We ran PBEsol on rescaled r2SCAN geometries on an extra C atom in amorphous Ti42C17N41 (in one cell, at the highest saddle of the easiest endless path, with nearby atoms N 1.37, Ti 2.12, Ti 2.16, Ti 2.68 Å away, without zero-point energy) (remark: not checked against measurements; one hop may have a higher saddle; an unconverged hop may be higher; exchange with the host's own atoms wasn't searched, and may be easier; for H in metallic glasses such barriers are mostly above the measured ones; a learned potential made the glass) and found that its apparent activation energy of permeation per atom, diamond reference is 2.78 eV.

When an extra N atom in amorphous W4N (in one cell, at the highest saddle of the easiest endless path, with nearby atoms W 1.97, W 1.98, W 2.11, W 2.12 Å away, without zero-point energy) is calculated with RPBE on rescaled r2SCAN geometries (remark: not checked against measurements; exchange with the host's own atoms wasn't searched, and may be easier; for H in metallic glasses such barriers are mostly above the measured ones; a learned potential made the glass), the energy barrier to permeation per permeating atom measured from gas-phase N<sub>2</sub> is 1.06 eV and the diffusivity activation energy (E<sub>a</sub>) is 2.07 eV.